Calculated properties

## O₃PbTi (C2/m, monoclinic)
r2SCAN+rVV10 results
number of 6s electrons per lead atom in filled states: 1.8
centre of gravity of the occupied Pb 6s states with respect to the top of the valence band: -5.60 eV
number of 6p electrons per lead atom in filled states: 0.9
centre of gravity of the occupied Pb 6p states with respect to the top of the valence band: -3.10 eV
number of 3d electrons per titanium atom in filled states: 2.0
centre of gravity of the occupied Ti 3d states with respect to the top of the valence band: -3.23 eV

## AgTa₄Te₈ (R3̄m, rhombohedral)
r2SCAN+rVV10 results
number of 4d electrons per silver atom in filled states: 9.9
occupied Ag 4d band center relative to the Fermi level: -4.68 eV
number of 5d electrons per tantalum atom in filled states: 4.1
occupied Ta 5d band center relative to the Fermi level: -2.78 eV
number of 5s electrons per tellurium atom in filled states: 1.8
occupied Te 5s band center relative to the Fermi level: -11.86 eV

## GeMgNi₂ (P6₃/mmc, hexagonal)
DFT (r2SCAN) results
number of 3d electrons per nickel atom in filled states: 9.0
occupied Ni 3d band center relative to the Fermi level: -1.90 eV
number of 4s electrons per germanium atom in filled states: 1.6
occupied Ge 4s band center relative to the Fermi level: -9.46 eV
number of 4p electrons per germanium atom in filled states: 3.4
occupied Ge 4p band center relative to the Fermi level: -4.02 eV

## FeMoNi₆ (P4/mmm, tetragonal)
DFT (r2SCAN) results
number of 4d electrons per molybdenum atom in filled states: 5.4
occupied Mo 4d band center relative to the Fermi level: -3.63 eV
number of 3d electrons per iron atom in filled states: 6.5
occupied Fe 3d band center relative to the Fermi level: -4.04 eV
number of 3d electrons per nickel atom in filled states: 8.8
occupied Ni 3d band center relative to the Fermi level: -2.49 eV

## FFeMoO₄ (C2/c, monoclinic)
r2SCAN+U results
number of 3d electrons per iron atom in filled states: 5.5
centre of gravity of the occupied Fe 3d states with respect to the top of the valence band: -5.49 eV
number of 4d electrons per molybdenum atom in filled states: 3.4
centre of gravity of the occupied Mo 4d states with respect to the top of the valence band: -3.62 eV
number of 2p electrons per oxygen atom in filled states: 4.8
centre of gravity of the occupied O 2p states with respect to the top of the valence band: -2.07 eV

## CaO₃Rh (P6₃22, hexagonal)
DFT (r2SCAN) results
number of 4d electrons per rhodium atom in filled states: 7.0
occupied Rh 4d band center relative to the Fermi level: -3.70 eV
number of 2p electrons per oxygen atom in filled states: 5.0
occupied O 2p band center relative to the Fermi level: -3.58 eV

## GaI₁₂Sc₇ (R3̄, rhombohedral)
r2SCAN+rVV10 results
number of 5p electrons per iodine atom in filled states: 5.3
centre of gravity of the occupied I 5p states with respect to the top of the valence band: -4.35 eV

## Al₂CaGa₂ (P4/nmm, tetragonal)
DFT (r2SCAN) results
number of 4s electrons per gallium atom in filled states: 1.1
occupied Ga 4s band center relative to the Fermi level: -6.98 eV
number of 4p electrons per gallium atom in filled states: 2.6
occupied Ga 4p band center relative to the Fermi level: -3.38 eV
number of 3p electrons per aluminum atom in filled states: 2.2
occupied Al 3p band center relative to the Fermi level: -3.93 eV

## AcOsAl4Si2 (P4/mmm)
DFT (r2SCAN) results
number of 6d electrons per actinium atom in filled states: 2.3
occupied Ac 6d band center relative to the Fermi level: -3.58 eV
number of 5f electrons per actinium atom in filled states: 0.6
occupied Ac 5f band center relative to the Fermi level: -3.19 eV
number of 5d electrons per osmium atom in filled states: 7.5
occupied Os 5d band center relative to the Fermi level: -2.55 eV

## AgBa₇Ga₅Se₁₅ (P31c, trigonal)
r2SCAN+rVV10 results
number of 4p electrons per gallium atom in filled states: 1.8
number of 4p electrons per selenium atom in filled states: 4.9
centre of gravity of the occupied Se 4p states with respect to the top of the valence band: -1.73 eV

## CaSiF₆·2H₂O (P2₁/c, monoclinic)
DFT (r2SCAN) results
number of 2p electrons per fluorine atom in filled states: 5.7
centre of gravity of the occupied F 2p states with respect to the top of the valence band: -2.35 eV

## C10H6ClNO2 (P21/c)
r2SCAN+rVV10 results
number of 2p electrons per nitrogen atom in filled states: 3.3
centre of gravity of the occupied N 2p states with respect to the top of the valence band: -3.69 eV
number of 3p electrons per chlorine atom in filled states: 5.1
centre of gravity of the occupied Cl 3p states with respect to the top of the valence band: -2.82 eV

## InNSnSr₂ (P2₁/m, monoclinic)
r2SCAN+rVV10 results
number of 5p electrons per tin atom in filled states: 3.6
occupied Sn 5p band center relative to the Fermi level: -2.03 eV
number of 2p electrons per nitrogen atom in filled states: 4.6
occupied N 2p band center relative to the Fermi level: -2.60 eV

## C₅H₇Cl₂N₅O (Pnma, orthorhombic)
r2SCAN+rVV10 results
number of 2p electrons per nitrogen atom in filled states: 3.5
centre of gravity of the occupied N 2p states with respect to the top of the valence band: -6.18 eV
number of 3p electrons per chlorine atom in filled states: 5.7
centre of gravity of the occupied Cl 3p states with respect to the top of the valence band: -0.90 eV

## AlNbTa₆ (Cmmm, orthorhombic)
DFT (r2SCAN) results
number of 5d electrons per tantalum atom in filled states: 4.0
occupied Ta 5d band center relative to the Fermi level: -1.81 eV
number of 4d electrons per niobium atom in filled states: 4.5
occupied Nb 4d band center relative to the Fermi level: -1.72 eV
number of 3p electrons per aluminum atom in filled states: 2.4
occupied Al 3p band center relative to the Fermi level: -2.81 eV

## SrUO2(TeO3)2 (C2/m)
r2SCAN+rVV10 results
number of 5p electrons per tellurium atom in filled states: 1.9
centre of gravity of the occupied Te 5p states with respect to the top of the valence band: -3.74 eV
number of 2p electrons per oxygen atom in filled states: 4.8
centre of gravity of the occupied O 2p states with respect to the top of the valence band: -2.23 eV

## AgAl₂Hf₂Ni₃ (P3m1, trigonal)
DFT (r2SCAN) results
number of 3p electrons per aluminum atom in filled states: 2.6
occupied Al 3p band center relative to the Fermi level: -3.13 eV

## YNiSn2 (Cmcm)
DFT (r2SCAN) results
number of 5p electrons per tin atom in filled states: 2.9
occupied Sn 5p band center relative to the Fermi level: -3.46 eV

## As₂Hf₆S (C2/m, monoclinic)
DFT (r2SCAN) results
number of 3p electrons per sulfur atom in filled states: 4.4
occupied S 3p band center relative to the Fermi level: -6.49 eV

## N₆ScY₅ (C2/m, monoclinic)
DFT (r2SCAN) results
number of 4d electrons per yttrium atom in filled states: 1.4
centre of gravity of the occupied Y 4d states with respect to the top of the valence band: -2.08 eV
number of 3d electrons per scandium atom in filled states: 1.3
centre of gravity of the occupied Sc 3d states with respect to the top of the valence band: -1.89 eV
number of 2p electrons per nitrogen atom in filled states: 4.2
centre of gravity of the occupied N 2p states with respect to the top of the valence band: -1.86 eV

## InMg₂Rh₃ (P4/mmm, tetragonal)
DFT (r2SCAN) results
number of 4d electrons per rhodium atom in filled states: 8.7
occupied Rh 4d band center relative to the Fermi level: -1.86 eV
number of 5s electrons per indium atom in filled states: 1.0
occupied In 5s band center relative to the Fermi level: -6.37 eV
number of 5p electrons per indium atom in filled states: 2.1
occupied In 5p band center relative to the Fermi level: -3.59 eV

## Sc₅Se₇ (C2/m, monoclinic)
DFT (r2SCAN) results
number of 3d electrons per scandium atom in filled states: 1.7
number of 4p electrons per selenium atom in filled states: 4.8
occupied Se 4p band center relative to the Fermi level: -4.06 eV

## Cu3CrS4 (I-42m)
DFT (r2SCAN) results
number of 3d electrons per copper atom in filled states: 9.6
occupied Cu 3d band center relative to the Fermi level: -2.33 eV
number of 3d electrons per chromium atom in filled states: 4.8
occupied Cr 3d band center relative to the Fermi level: -2.61 eV
number of 3p electrons per sulfur atom in filled states: 4.8
occupied S 3p band center relative to the Fermi level: -3.84 eV

## La₅RhSn₂ (Pbam, orthorhombic)
DFT (r2SCAN) results
number of 5d electrons per lanthanum atom in filled states: 2.1
occupied La 5d band center relative to the Fermi level: -1.65 eV
number of 4f electrons per lanthanum atom in filled states: 0.1
occupied La 4f band center relative to the Fermi level: -1.53 eV
number of 4d electrons per rhodium atom in filled states: 8.2
occupied Rh 4d band center relative to the Fermi level: -2.87 eV

## C₁₂H₁₇FN₂O₃ (P1̄, triclinic)
r2SCAN+rVV10 results
number of 2p electrons per carbon atom in filled states: 2.7
centre of gravity of the occupied C 2p states with respect to the top of the valence band: -4.24 eV
number of 1s electrons per hydrogen atom in filled states: 0.7
centre of gravity of the occupied H 1s states with respect to the top of the valence band: -4.19 eV
number of 2p electrons per oxygen atom in filled states: 4.6
centre of gravity of the occupied O 2p states with respect to the top of the valence band: -3.15 eV

## H₂Ta (Fm3̄m, cubic)
DFT (r2SCAN) results
number of 5d electrons per tantalum atom in filled states: 4.3
occupied Ta 5d band center relative to the Fermi level: -3.79 eV
number of 1s electrons per hydrogen atom in filled states: 1.0
occupied H 1s band center relative to the Fermi level: -8.04 eV

## NpO₅PTl (C2/c, monoclinic)
r2SCAN+U results
number of 5f electrons per neptunium atom in filled states: 3.7
centre of gravity of the occupied Np 5f states with respect to the top of the valence band: -1.17 eV
number of 3p electrons per phosphorus atom in filled states: 1.0
centre of gravity of the occupied P 3p states with respect to the top of the valence band: -6.21 eV
number of 2p electrons per oxygen atom in filled states: 4.9
centre of gravity of the occupied O 2p states with respect to the top of the valence band: -3.74 eV

## CsO₄OsRb₂ (I4̄m2, tetragonal)
DFT (r2SCAN) results
number of 5p electrons per cesium atom in filled states: 5.9
centre of gravity of the occupied Cs 5p states with respect to the top of the valence band: -8.57 eV
number of 4p electrons per rubidium atom in filled states: 6.0
centre of gravity of the occupied Rb 4p states with respect to the top of the valence band: -11.57 eV
number of 5d electrons per osmium atom in filled states: 5.4
centre of gravity of the occupied Os 5d states with respect to the top of the valence band: -4.65 eV

## F₇GeTl₂ (P1, triclinic)
DFT (r2SCAN) results
number of 6s electrons per thallium atom in filled states: 1.6
centre of gravity of the occupied Tl 6s states with respect to the top of the valence band: -1.71 eV
number of 6p electrons per thallium atom in filled states: 0.4
centre of gravity of the occupied Tl 6p states with respect to the top of the valence band: -2.99 eV
number of 4s electrons per germanium atom in filled states: 0.5
centre of gravity of the occupied Ge 4s states with respect to the top of the valence band: -7.64 eV

## Y4Zn2InAl (R-3m)
DFT (r2SCAN) results
number of 5p electrons per indium atom in filled states: 2.7
occupied In 5p band center relative to the Fermi level: -1.87 eV
number of 3p electrons per aluminum atom in filled states: 2.6
occupied Al 3p band center relative to the Fermi level: -1.82 eV

## BiGe₃La₂Pd₄ (P4̄m2, tetragonal)
DFT (r2SCAN) results
number of 4s electrons per germanium atom in filled states: 1.5
occupied Ge 4s band center relative to the Fermi level: -8.69 eV
number of 4p electrons per germanium atom in filled states: 2.8
occupied Ge 4p band center relative to the Fermi level: -3.03 eV
number of 6s electrons per bismuth atom in filled states: 1.7
occupied Bi 6s band center relative to the Fermi level: -11.40 eV

## EuTe₄Y₂ (P2/m, monoclinic)
r2SCAN+rVV10 results
number of 5d electrons per europium atom in filled states: 1.5
number of 4f electrons per europium atom in filled states: 6.9
occupied Eu 4f band center relative to the Fermi level: -0.17 eV
number of 4d electrons per yttrium atom in filled states: 1.8
number of 5s electrons per tellurium atom in filled states: 1.7
occupied Te 5s band center relative to the Fermi level: -11.28 eV